compound, space group, system, method, calculated band gap E_g [eV]
niobium molybdenum silicide (NbMoSi2), "P3m1, No. 156", on the lattice of NbMoAs2, HSE06 hybrid DFT, 0.00
TaVMoRu, P4mm, +0.5% biaxial strain in the (100) plane, r2SCAN-L, 0.00